Calculated properties

Co2AuSn4 (No. 166)
functional: r²SCAN
density of states within about 0.2 eV of the Fermi level: 0.483 states/eV per atom

Sc2SbS (No. 166)
functional: LAK
density of states within about 0.2 eV of the Fermi level: 0.453 states/eV per atom
mean Fermi velocity: 4.864 10⁵ m/s

fcc Cu
functional: r²SCAN
density of states within about 0.2 eV of the Fermi level: 0.282 states/eV per atom
mean Fermi velocity: 11.53 10⁵ m/s
shear modulus (Hill average): 57.29 GPa
Young's modulus (Hill average): 153.9 GPa
elastic constant C11: 200.9 GPa
elastic constant C12: 144.5 GPa
experiment: shear modulus = 46 GPa (fcc), Young's modulus = 120 GPa (hard drawn), C11 = 176.2 GPa (0 K, adiabatic), C12 = 121.4 GPa (fcc)

TiMoInC (No. 186)
functional: GGA-PBEsol
density of states within about 0.2 eV of the Fermi level: 0.406 states/eV per atom
shear modulus (Hill average): 108.2 GPa
Young's modulus (Hill average): 267.0 GPa
elastic constant C11: 316.4 GPa
elastic constant C12: 86.20 GPa
elastic constant C13: 102.9 GPa

RuIrAg3Al5 (No. 8)
functional: r²SCAN
density of states within about 0.2 eV of the Fermi level: 0.300 states/eV per atom

Cr6N (No. 162)
functional: LDA
density of states within about 0.2 eV of the Fermi level: 1.116 states/eV per atom

V4Os3Co (No. 123)
functional: optPBE-vdW
density of states within about 0.2 eV of the Fermi level: 1.197 states/eV per atom
spin polarisation near the Fermi level: -5.05 %
largest spin moment on one atom: 0.928 μB

TiReFe4 (No. 216)
functional: rSCAN
density of states within about 0.2 eV of the Fermi level: 0.614 states/eV per atom
spin polarisation near the Fermi level: 2.91 %
largest spin moment on one atom: 2.583 μB

As2Ga2S3Te3 (No. 160), (0001) biaxial strain, ε = +1%
functional: TM
remark: doubtful: the average over energy may be far from the value at the Fermi level itself, and can even change the other way
density of states within about 0.2 eV of the Fermi level: 0.119 states/eV per atom

Ti3TaTl2C2 (No. 156), at 1.5 gigapascals
functional: MS0
density of states within about 0.2 eV of the Fermi level: 0.356 states/eV per atom

Au6PbBi (Pmm2)
functional: LDA (VWN)
density of states within about 0.2 eV of the Fermi level: 0.314 states/eV per atom

La2FeRhGe4 (No. 38), (010) biaxial strain, ε = +1.5%
functional: TM
remark: doubtful: the average over energy may be far from the value at the Fermi level itself, and can even change the other way
density of states within about 0.2 eV of the Fermi level: 0.453 states/eV per atom

CsKWBr6 (No. 216)
functional: PBEsol+SOC
remark: doubtful: a missing or small moment may come from starting with too little spin, or none
density of states within about 0.2 eV of the Fermi level: 0.917 states/eV per atom

Nb3Sb2 (No. 166), at 4 gigapascals
functional: r²SCAN
density of states within about 0.2 eV of the Fermi level: 0.658 states/eV per atom

ε-Ni3N
functional: GGA-PBEsol
density of states within about 0.2 eV of the Fermi level: 0.598 states/eV per atom
shear modulus (Hill average): 83.64 GPa
Young's modulus (Hill average): 223.9 GPa
elastic constant C11: 331.2 GPa
elastic constant C12: 178.9 GPa
elastic constant C13: 184.5 GPa

W3GeSi5 (No. 107)
functional: MVS
density of states within about 0.2 eV of the Fermi level: 0.075 states/eV per atom

SnCdZn2O4 (No. 156)
functional: r²SCAN
density of states within about 0.2 eV of the Fermi level: 0.064 states/eV per atom

CaAu5Si2 (No. 71), [010] axis strained by +1%, remaining dimensions unchanged
functional: HSE12s+SOC
density of states within about 0.2 eV of the Fermi level: 0.266 states/eV per atom

CoPt4Ni3 (No. 139)
functional: optPBE-vdW
density of states within about 0.2 eV of the Fermi level: 1.410 states/eV per atom
spin polarisation near the Fermi level: -56.39 %
largest spin moment on one atom: 1.854 μB

TaRe2S3Se3 (No. 8)
functional: r²SCAN+D3(BJ)
density of states within about 0.2 eV of the Fermi level: 0.381 states/eV per atom

In2AlNAs2 (No. 164)
functional: GGA-PBEsol
density of states within about 0.2 eV of the Fermi level: 0.351 states/eV per atom
shear modulus (Hill average): 34.07 GPa
Young's modulus (Hill average): 91.25 GPa
elastic constant C11: 136.1 GPa
elastic constant C12: 85.22 GPa
elastic constant C13: 65.96 GPa

NiGe (No. 139)
functional: HSE06
density of states within about 0.2 eV of the Fermi level: 0.296 states/eV per atom
mean Fermi velocity: 8.754 10⁵ m/s

TiCo7 (No. 225), (001) biaxial strain, ε = -0.75%
functional: r²SCAN
remark: doubtful
density of states within about 0.2 eV of the Fermi level: 0.631 states/eV per atom
spin polarisation near the Fermi level: -75.25 %
largest spin moment on one atom: 2.083 μB

ordered Zr0.5Ti0.5Pd (No. 123), -1.5% biaxial (001) strain at constant perpendicular cell length
functional: HSE06
density of states within about 0.2 eV of the Fermi level: 0.596 states/eV per atom
mean Fermi velocity: 5.303 10⁵ m/s